Simulation summary

At the RPA@r2SCAN level, HfNbW2N4 (space group P3m1) shows a formation energy of -0.66 eV atom⁻¹.
At the PBEsol+SOC level, YFeAl2 (space group Cmcm) shows a total magnetic moment per atom of 0.38 μB per atom.
At the PET-OMat-S (machine-learned potential) level, HfPdZnSi2 (space group I-4m2, tetragonal) shows a bulk elastic modulus of 146 GPa.
According to r2SCAN meta-GGA, Sc2RuMg (space group P4/mmm) (at 1.5 GPa) has an average DOS within approximately ±0.2 eV of the Fermi level of 0.483 states/eV per atom and a ⟨v_F⟩ of 3.659 10⁵ m/s.